Calculated properties

Formula  Symmetry  Functional  Remark  Energy relative to the composition-weighted average of Au2Al and Ag2Al in their I4/mmm forms [meV/atom]
AgAuAl intermetallic  Fmm2, orthorhombic  HSE  doubtful: it includes the strain energy of another functional's geometry  -22.38
AgAu3Al2 intermetallic  Amm2, orthorhombic  EAM (force field)  doubtful: the cell and its end members may not have kept one structure  -3.154